Q: What does r2SCAN give for La replacing Hf complexed with B replacing Si in hafnon (hafnium(IV) silicate) (charge 0, atom: O with 1 O at 1.54 Å, 1 B at 1.58 Å, 1 Hf at 2.21 Å and 1 La at 2.63 Å, 1.6 Å from the defect)?
A: The ground-state q_Bader(O) is -0.79 e.

Q: What does r2SCAN on r2SCAN+rVV10 geometries give for a surface O atom (bonded to O and 3 La; 2.7 Å below the adsorbate-free surface's top heavy atom) beside reacted XeF2 (split into Xe (with no bond to the surface) and 2 × F (on La)) on (0001) face of hexagonal-phase La2O3 after hydroxylation, with OH at an areal density of 10.0 nm⁻² (coverage 0.83 per nm²) (remark: one of several forms of this termination; the surface is metastable, as it has a lower form; other products may be lower)?
A: The Bader atomic charge q(O) in the electronic ground state is -0.72 e.

Task: estimate the r2SCAN result for Y replacing Hf complexed with S replacing O in m-hafnium(IV) oxide (charge +1, on the O site with 3 Hf at 2.04 to 2.14 Å).
Answer: average Bader charge of 2 O atoms 3.2 Å from the defect center -1.32 e, Bader charge on a single O atom at 3.3 Å from the defect centre, the lower of 2 distinct values there -1.37 e, Bader charge of one O atom 3.3 Å from the defect center (higher value of the 2 types at that distance) -1.31 e, atoms-in-molecules (AIM) charge of one hafnium atom 3.4 Å from the defect's center 2.61 e, atoms-in-molecules (AIM) charge of one oxygen atom 3.4 Å from the defect's center -1.28 e and Bader charge on a single O atom at 3.7 Å from the defect centre, the lower of 2 distinct values there -1.35 e

Task: estimate the r2SCAN on r2SCAN+rVV10 geometries result for a surface O atom (bonded to Al, and to C of the adsorbate; 0.6 Å above the adsorbate-free surface's top heavy atom) beside reacted CF2 (split into CF (on Al and O) and F (on Al)) on bare amorphous Al2O3 (coverage 0.90 per nm²) (remark: one small patch, and a learned potential made the glass; other products may be lower; less sure, as electrons probably drifted into a level that the hole pulls down).
Answer: Bader charge on core-ionised O, counting the hole's positive charge -0.74 e

Q: What does r2SCAN on r2SCAN+rVV10 geometries give for an O atom (in C9H22O4V; bonded to C and V; one of 3 alike) of the adsorbed product of the step O-H* + VO(OiPr)3 → O-V(OH)(OiPr)3* on α-cristobalite SiO2(101) with 4.9 single silanols per nm² (coverage 0.61 per nm²) (remark: the product may have lower forms)?
A: The Bader atomic charge q(O) in the electronic ground state is -0.99 e, the Bader charge on core-ionised O, counting the hole's positive charge is -0.64 e, the core-hole-induced increase in the adsorbate's Bader electron count (overestimates CT) is 0.16 and the range of initial-state O 1s core-level shifts among like atoms (max − min) is 0.18 eV.

Task: estimate the r2SCAN on r2SCAN+rVV10 geometries result for an O atom (in C4H10AlO; bonded to C and Al, and to Zn of the surface) of the adsorbed product of the step O-H* + AlMe2(OiPr) → O-AlMe(OiPr)* + CH4 on hydroxylated wurtzite ZnO(0001), with 5.6 bridging OH per nm² (coverage 0.92 per nm²) (remark: the slab has an unscreened polarization field; the product may have lower forms).
Answer: Bader atomic charge q(O) in the electronic ground state -1.34 e, Bader charge on core-ionised O, counting the hole's positive charge -0.79 e and core-hole-induced increase in the adsorbate's Bader electron count (overestimates CT) 0.20

Task: estimate the r2SCAN on r2SCAN+rVV10 geometries result for an O atom (in C7H12HfNO; bonded to H and Hf, and to Zr of the surface) of the adsorbed product of the step O-Hf(C5H5)(NMe2)2* + H2O → O-Hf(C5H5)(NMe2)(OH)* + HNMe2 (earlier: HfCp(NMe2)3 binds at O-H and loses NMe2 as HNMe2) on OH-terminated m-ZrO2(001) (7.5 bridging OH nm⁻²) (coverage 0.93 per nm²) (remark: the product may have lower forms).
Answer: Bader atomic charge q(O) in the electronic ground state -1.28 e, Bader charge on core-ionised O, counting the hole's positive charge -0.87 e and core-hole-induced increase in the adsorbate's Bader electron count (overestimates CT) 0.19

Q: What does r2SCAN give for Ga on Hf's site next to a vacancy of O in HfZrO4 (Pc) (polar orthorhombic phase, Hf and Zr in alternate (001) planes, charge -3, on the O site with 2 Hf at 2.04 to 2.14 Å and 1 Zr at 2.17 Å, atom: O with 1 Ga at 2.05 Å and 2 Zr at 2.05 to 2.06 Å, 2.1 Å from the defect)?
A: The ground-state q_Bader(O) is -1.31 e and the change in O Bader charge relative to the perfect crystal is 0.01 e.